DFT results

With TASK, we obtain for a-Al2O3/a-InGa3Zn2O8 interface with a nearby oxygen vacancy (distance from interface 2 into the amorphous Al2O3: 0.4 Å) (remark: one site in one model; one charge is only metastable; includes a wider rearrangement of the stack; a lower structure may be missing; the same calculation in HSE06 missed its lab check) an E_t − E_v (+2/+1), a-InGa3Zn2O8 of 3.63 eV. Calculations on a-HfO2/a-InGa3Zn2O8 interface with a nearby oxygen vacancy (distance from interface 1 into the amorphous InGa3Zn2O8: 1.4 Å) with TASK (remark: one site in one model; one charge is only metastable; the glass itself may hold the carrier; includes a wider rearrangement of the stack; a lower structure may be missing; the same calculation in HSE06 missed its lab check) yield an E_t − E_v (+2/0), a-InGa3Zn2O8 of 2.77 eV.